Calculated properties

ScMgRuPd (P4mm) | r2SCAN | CIE L*: 78 | colour parameter a*: 5 | color parameter b*: 9 | C* value in CIELAB color space: 11
BaSbS2F (P4/nmm) | r2SCAN | cell volume per atom: 24.1 Å³/atom
CrV(PO₄)₂ (#1) | r²SCAN+U | hole mass m_h at 14 degrees from [011̄]: 13 mₑ | hole mass m_h at 16 degrees from [11̄0]: 32 mₑ
Y₄PtSeS₂ (#10) | r2SCAN | elastic constant C44: 59.8 GPa | elastic constant C55: 51.4 GPa | elastic constant C66: 46.4 GPa | elastic constant C15: -12.4 GPa | elastic constant C25: 20.4 GPa | elastic constant C35: -1.6 GPa